* PbTi4(PO4)6 (space group R-3): r²SCAN+rVV10 ΔHf -2.75 eV atom⁻¹